{"formula": "ScRu2In intermetallic", "sg": "Fm-3m, No. 225", "xc": "r2SCAN", "interband contribution to ε_2 at 3 eV": 18, "interband contribution to ε_2 at 5 eV": 7.6}
{"formula": "La2GeS", "sg": "R-3m, No. 166", "xc": "r²SCAN+rVV10", "interband contribution to ε_2 at 3 eV": 7.3, "interband contribution to ε_2 at 5 eV": 7.2}
{"formula": "Ba2Cu6GaAl intermetallic", "sg": "R-3m, No. 166", "xc": "r2SCAN", "interband contribution to ε_2 at 0.5 eV": 80, "interband contribution to ε_2 at 0.75 eV": 58, "interband contribution to ε_2 at 1 eV": 44, "interband contribution to ε_2 at 1.25 eV": 33, "interband contribution to ε_2 at 1.5 eV": 26, "interband contribution to ε_2 at 2 eV": 12}
{"formula": "SrPd2InGa2", "sg": "P-3m1", "xc": "r2SCAN", "interband contribution to ε_2 at 0.5 eV": 68, "interband contribution to ε_2 at 0.75 eV": 38, "interband contribution to ε_2 at 1 eV": 17, "interband contribution to ε_2 at 1.25 eV": 13, "interband contribution to ε_2 at 1.5 eV": 11, "interband contribution to ε_2 at 2 eV": 11}
{"formula": "Ta5Mn intermetallic", "sg": "C2/m, No. 12", "xc": "r2SCAN", "interband contribution to ε_2 at 3 eV": 19, "interband contribution to ε_2 at 5 eV": 13}
{"formula": "calcium tantalum niobium nitride (Ca3TaNb2N6)", "sg": "C2/m, No. 12", "xc": "r2SCAN", "interband contribution to ε_2 at 3 eV": 7.3, "interband contribution to ε_2 at 5 eV": 3.9}
{"formula": "BaAu2Sn2", "sg": "P4/nmm", "xc": "r2SCAN", "interband contribution to ε_2 at 3 eV": 11, "interband contribution to ε_2 at 5 eV": 6.5}
{"formula": "BaCuAl intermetallic", "sg": "P2_13, No. 198", "xc": "r2SCAN", "interband contribution to ε_2 at 0.5 eV": 40, "interband contribution to ε_2 at 0.75 eV": 35, "interband contribution to ε_2 at 1 eV": 30, "interband contribution to ε_2 at 1.25 eV": 32, "interband contribution to ε_2 at 1.5 eV": 35, "interband contribution to ε_2 at 2 eV": 19}
{"formula": "Ca2AgZn2P3", "sg": "P63/mmc", "xc": "r2SCAN", "interband contribution to ε_2 at 0.5 eV": 0.09, "interband contribution to ε_2 at 0.75 eV": 0.07, "interband contribution to ε_2 at 1 eV": 0.11, "interband contribution to ε_2 at 1.25 eV": 0.27, "interband contribution to ε_2 at 1.5 eV": 1.3, "interband contribution to ε_2 at 2 eV": 2.2}
{"formula": "WPd4Pt4 intermetallic", "sg": "I4/mmm, No. 139", "xc": "r2SCAN", "interband contribution to ε_2 at 0.5 eV": 80, "interband contribution to ε_2 at 0.75 eV": 63, "interband contribution to ε_2 at 1 eV": 57, "interband contribution to ε_2 at 1.25 eV": 57, "interband contribution to ε_2 at 1.5 eV": 56, "interband contribution to ε_2 at 2 eV": 38}
{"formula": "NaAg2Cl4", "sg": "Imma", "xc": "r²SCAN+rVV10", "interband contribution to ε_2 at 3 eV": 0.37, "interband contribution to ε_2 at 5 eV": 1.0}
{"formula": "yttrium scandium copper silicide (Y2ScCu4Si4)", "sg": "Immm, No. 71", "xc": "r2SCAN", "interband contribution to ε_2 at 3 eV": 15, "interband contribution to ε_2 at 5 eV": 10}
{"formula": "EuZnPH", "sg": "P63mc", "xc": "r2SCAN", "interband contribution to ε_2 at 0.5 eV": 11, "interband contribution to ε_2 at 0.75 eV": 8.7, "interband contribution to ε_2 at 1 eV": 5.8, "interband contribution to ε_2 at 1.25 eV": 4.2, "interband contribution to ε_2 at 1.5 eV": 3.5, "interband contribution to ε_2 at 2 eV": 2.0}
{"formula": "MoCr4Ir intermetallic", "sg": "F-43m, No. 216", "xc": "r2SCAN", "interband contribution to ε_2 at 0.5 eV": 125, "interband contribution to ε_2 at 0.75 eV": 87, "interband contribution to ε_2 at 1 eV": 59, "interband contribution to ε_2 at 1.25 eV": 55, "interband contribution to ε_2 at 1.5 eV": 53, "interband contribution to ε_2 at 2 eV": 47}
{"formula": "Ni2Zn2Ga", "sg": "C2/m", "xc": "r2SCAN", "interband contribution to ε_2 at 0.5 eV": 21, "interband contribution to ε_2 at 0.75 eV": 18, "interband contribution to ε_2 at 1 eV": 23, "interband contribution to ε_2 at 1.25 eV": 23, "interband contribution to ε_2 at 1.5 eV": 18, "interband contribution to ε_2 at 2 eV": 12}
{"formula": "LaCu2As2O4Se2", "sg": "C2/m, No. 12", "xc": "r2SCAN", "interband contribution to ε_2 at 0.5 eV": 2.2, "interband contribution to ε_2 at 0.75 eV": 0.74, "interband contribution to ε_2 at 1 eV": 0.24, "interband contribution to ε_2 at 1.25 eV": 0.28, "interband contribution to ε_2 at 1.5 eV": 0.27, "interband contribution to ε_2 at 2 eV": 6.5}